First-principles data

| Formula | Functional | Remark | Result |
|---|---|---|---|
| single Nb atom on freestanding 1T-TiS₂ monolayer with one S vacancy in the top S layer | RPBE on r²SCAN+rVV10 geometries | not checked against measurements; a trap on the path costs more to leave; assumes that the spin changes freely | top-to-bottom penetration barrier (Eb) from the as-landed adsorbed state 0.56 eV; out-of-plane diffusion barrier across the sheet from the bottom side, from the landing site 1.26 eV |
| atomic Si (one atom) on free-standing graphene with a single-ring hexavacancy lined by 6 O atoms in place of its rim carbons | RPBE-D3(0) on r²SCAN+rVV10 geometries | r2SCAN+rVV10 missed the one such barrier measured; bonds of the sheet break open; assumes that the spin changes freely; partly strain, at r2SCAN+rVV10's lattice constant | energy barrier for passing through the sheet from the landing site 2.87 eV; barrier to pass through the sheet from its deepest site 3.10 eV |
| one Se atom on free-standing monolayer 1H-MoS2 with two S vacancies, one in each face and as close as they can be | r²SCAN+rVV10 | r2SCAN+rVV10 missed the one such barrier measured; bonds of the sheet break open; only between two bound sites, not for getting free; assumes that the spin changes freely | energy barrier for passing through the sheet from the landing site 3.60 eV |
| Sr adatom on free-standing 1L 1H-MoSe₂ with a MoSe6 nanopore (one Mo and all six Se bonded to it absent) | r²SCAN+rVV10 | not checked against measurements; the empty opening is metastable; leaving the opening costs more | energy barrier for passing through the monolayer from the landing site 0.54 eV |
| single Li atom on unsupported pristine trigonal-prismatic (1H) monolayer WSe₂ at 6% equibiaxial tensile strain | RPBE on r²SCAN+rVV10 geometries | not checked against measurements | energy barrier for passing through the monolayer from the landing site 2.25 eV |
| one Nb atom on a free-standing GaSe monolayer missing one Se atom from its upper face | r²SCAN+rVV10 | not checked against measurements; a trap on the path costs more to leave; from below, a trap on the path costs more to leave; assumes that the spin changes freely; leaving the opening costs more | top-to-bottom penetration barrier (Eb) from the as-landed adsorbed state 2.23 eV |
| one Zr atom on suspended single-layer 1H-WS₂ with two adjacent S2 double vacancies, each an empty column | RPBE on r²SCAN+rVV10 geometries | not checked against measurements; a trap on the path costs more to leave; leaving the opening costs more | energy barrier for passing through the monolayer from the landing site 3.71 eV |
| atomic F (one atom) on free-standing graphene with a single-ring hexavacancy lined by 6 O atoms in place of its rim carbons | rev-vdW-DF2 on r²SCAN+rVV10 geometries | r2SCAN+rVV10 missed the one such barrier measured; an electronic state is unsure; partly strain, at r2SCAN+rVV10's lattice constant | energy barrier for passing through the sheet from the landing site 1.64 eV; transition-state energy for permeation relative to the free atom -0.98 eV; through-sheet TS energy relative to ½ F₂ 0.20 eV; transmission transition-state energy referenced to the adsorbed atom on the undefected layer 0.91 eV |
| one V atom on free-standing monolayer GaSe with one Se vacancy in the upper face | RPBE on r²SCAN+rVV10 geometries | not checked against measurements; a trap on the path costs more to leave; from below, a trap on the path costs more to leave; assumes that the spin changes freely; leaving the opening costs more | top-to-bottom penetration barrier (Eb) from the as-landed adsorbed state 1.16 eV; out-of-plane diffusion barrier across the sheet from the bottom side, from the landing site 0.35 eV |
| free-standing h-BN monolayer with one six-membered ring removed, plus one Ca adatom | r²SCAN+rVV10 | not checked against measurements; the atom falls into the opening, which then holds it; leaving the opening costs more | energy barrier for passing through the monolayer from the landing site 0.00 eV |
| one Se atom on free-standing graphene with a four-atom hole (one C and its three neighbours) | rev-vdW-DF2 on r²SCAN+rVV10 geometries | r2SCAN+rVV10 missed the one such barrier measured; bonds of the sheet break open; a lower site may be missing; only between two bound sites, not for getting free; partly strain, at r2SCAN+rVV10's lattice constant | energy barrier for passing through the sheet from the landing site 0.51 eV |
| one V atom on suspended single-layer 1H-MoTe₂ containing one Mo vacancy | HSE06+rVV10 on r²SCAN+rVV10 geometries | not checked against measurements; a trap on the path costs more to leave; leaving the opening costs more | energy barrier for passing through the monolayer from the landing site 0.12 eV |
| single Cs atom on free-standing ML 1T-HfSe₂ with a top-bottom Se vacancy pair at the shortest possible separation | HSE06+rVV10 on r²SCAN+rVV10 geometries | not checked against measurements; the empty opening is metastable | energy barrier for passing through the monolayer from the landing site 3.00 eV |